Computed values

| compound | space group | theory | result |
|---|---|---|---|
| Pt2Bi3 | P63/mmc | r²SCAN+rVV10 | density 13.72 g/cm^3; E_hull (compound itself excluded from the hull) 73 meV atom⁻¹; atomization energy per atom 4.18 eV atom⁻¹; total DOS at the Fermi energy 0.45 per eV per atom |
| TaW2C | I4/mmm | r²SCANh | density 16.79 g/cm^3 |
| BaSb2Te4 | P4/mmm | r²SCAN+rVV10 | density 6.11 g/cm^3; atomization energy per atom 2.95 eV atom⁻¹; total DOS at the Fermi energy 0.428 per eV per atom |
| OsReO6 | P4/mmm | DFT-r2SCAN | density 7.50 g/cm^3; atomization energy per atom 5.52 eV atom⁻¹; total DOS at the Fermi energy 0.204 per eV per atom |